Computed values

Formula	Symmetry	Theory	Bulk modulus K [GPa]
Ga2Te2S3	C2/m	BEEF-vdW	13